r²SCAN predicts that cleavage through a sheet of Sc on Mo sites in the (001) plane of MoSi2 (I4/mmm) (C11b structure, 2.44 Sc per nm² or 1 per 4 primitive cells of the plane, neutral cell, cut between atomic planes 1.33 Å apart, with Si outermost on both sides) (remark: not checked against measurements) has a change in unrelaxed cleavage energy per Sc atom with respect to the pristine crystal of -1.17 eV, a σ_max of the rigid traction–separation curve of 32.5 GPa and a relative change in peak traction with respect to the pure crystal of -8.1 %.